PET-OMat-S (machine-learned potential) run on Ga3NPAs [P3m1, #156] finished: lowest optical-branch frequency at the BZ center (negative for an imaginary mode) = 61.69 cm-1
r²SCAN+D3(BJ) run on ordered Mg0.5Zn0.5Cl2 [P-4m2, #115], ε_[110] = -1%, uniaxial finished: cell length a = 3.751 Å, unit cell dimension c = 10.45 Å, D_calc = 2.614 g/cm3, mean nearest-neighbor separation = 2.306 Å, shortest Zn–X distance (X in the first shell) = 2.283 Å, longest Zn–X distance (X = first-shell neighbor) = 2.283 Å
PET-OMAD-S (machine-learned potential) run on ZnMg2O3 [Immm, #71], (010) biaxial strain, ε = -1.6% finished: volume = 9.3 Å³ per atom
DFT-r2SCAN run on NiAu4 [Im-3m] finished: D(E) averaged from about 0.2 eV below to about 0.2 eV above EF = 0.611 states/eV per atom